At the r2SCAN+rVV10 level, the (01-13) surface of In8Te (P-3m1) shows a work function of 4.15 eV.
According to DFT (r2SCAN), PdGa2 (Im-3m, No. 229) has a magnetic moment of 0.00 μ_B/atom.
At the DFT (r2SCAN) level, AlB2-type chromium diboride shows a magnetic moment of 0.00 μ_B/atom.
At the DFT (r2SCAN) level, VW8In (P4/nmm, No. 129) shows a ρ_calc of 16.39 g/cm^3, a formation energy ΔEcp relative to the most competing phases of 37 meV/atom, a cohesive energy of 7.09 eV per atom and a Fermi-level density of states of 0.37 per eV per atom.
At the DFT (r2SCAN) level, Ti3GaGe2Sb2Te (P-4m2, No. 115) shows a bulk modulus B0 of 84 GPa.
According to DFT (r2SCAN), a H interstitial defect (H_{i}) in MnBe2P2 (P-4m2, No. 115) has a H binding energy (one added atom) of -1.01 eV, a change in cell volume induced by one extra hydrogen atom of -0.1 Å3 and a change in the cell's net magnetic moment due to a single hydrogen interstitial of 1 μB.
At the DFT (r2SCAN) level, Ba8Ru7O24 (P-3m1, No. 164) shows a site magnetic moment (max.) of 1.32 μB, a Js of 0.00 T and an energy gain of the FM state over the most stable alternative spin configuration of -97.2 meV per magnetic atom.
At the r2SCAN+U level, Mg4NiV3P16O48 (11-1) (P-1, No. 2) shows a surface formation energy of 1.19 J/m2.
At the DFT (r2SCAN) level, the (11-1) surface of Rb2VSe3 (C2/m) shows an ionization potential (IP) of 3.74 eV.
According to DFT (r2SCAN), a dilute As dopant in Co3CuGe4 (R3, No. 146) has an enthalpy of dissolution per As atom of 0.44 eV, an arsenic solution energy E_sol at saturation of 0.75 eV, a change in supercell volume due to one As atom of 2.6 Å3 and a solution enthalpy difference (at saturation minus from the element) of 0.31 eV.
According to r2SCAN+U, at the excited state's structure, BaCaSiO4 (Pnma, No. 62) has an energy gap from the Ce³⁺ 5d level up to the bottom of the conduction band of 1.61 eV.
At the DFT (r2SCAN) level, KPt4Cu (11-20) (P-6m2, No. 187) shows a work function of 4.13 eV.